1. ZrSi5N8 in I-4, neutral Zr-on-Si antisite (site 2 of 2), 28-atom cell: PBE mean outward displacement of first-shell atoms from the defect site 0.279 Å, max. displacement of host atoms 0.293 Å
2. Al3 La2 Si1 in P-6m2, #187, neutral silicon vacancy (V(Si)), 24-atom supercell: PBEsol mean outward displacement of first-shell atoms from the defect site -0.087 Å, max. displacement of host atoms 0.087 Å
3. ordered Hf0.5Zr0.5O2 in P21/m, #11, neutral oxygen vacancy (V(O)) (site 3 of 4), 24-atom supercell: PBEsol mean outward displacement of first-shell atoms from the defect site -0.043 Å, max. displacement of host atoms 0.095 Å
4. C1 N2 Ta6 in P-31m, #162, neutral tantalum vacancy (V(Ta)), 27-atom supercell: PBE mean outward displacement of first-shell atoms from the defect site -0.012 Å, max. displacement of host atoms 0.148 Å
5. Al2 O3 in R-3, #148, neutral oxygen vacancy (V(O)), 40-atom supercell: r2SCAN mean outward displacement of first-shell atoms from the defect site -0.031 Å, max. displacement of host atoms 0.149 Å
6. O4 Ru1 Ti1 in P-421m, #113, neutral titanium vacancy (V(Ti)), 24-atom supercell: r2SCAN mean outward displacement of first-shell atoms from the defect site 0.164 Å, max. displacement of host atoms 0.251 Å
7. S2 Se2 Sn1 Ti1 in P3m1, #156, neutral tin antisite on the selenium site (Sn(Se)) (next to 3 Sn), 24-atom supercell: r2SCAN+D3(BJ) mean outward displacement of first-shell atoms from the defect site 0.057 Å, max. displacement of host atoms 0.426 Å
8. ordered Ge0.5Si0.5O2 in P2/c, #13, neutral germanium vacancy (V(Ge)), 24-atom supercell: PBE mean outward displacement of first-shell atoms from the defect site 0.087 Å, max. displacement of host atoms 0.170 Å
9. ordered Sc0.75Al0.25N in C2/m, #12, neutral aluminum vacancy (V(Al)), 32-atom supercell: r2SCAN mean outward displacement of first-shell atoms from the defect site 0.180 Å, max. displacement of host atoms 0.187 Å
10. FeSi-type RuSi, neutral silicon antisite on the ruthenium site (Si(Ru)), 32-atom supercell: PBEsol mean outward displacement of first-shell atoms from the defect site -0.002 Å, max. displacement of host atoms 0.190 Å
11. scheelite-type ZrSiO4, neutral silicon antisite on the zirconium site (Si(Zr)), 24-atom supercell: PBE mean outward displacement of first-shell atoms from the defect site -0.048 Å, max. displacement of host atoms 0.366 Å
12. Al3GaN4 in Pm-3m, neutral N vacancy (next to 4 Al and 2 Ga), 32-atom cell: PBEsol mean outward displacement of first-shell atoms from the defect site 0.004 Å, max. displacement of host atoms 0.151 Å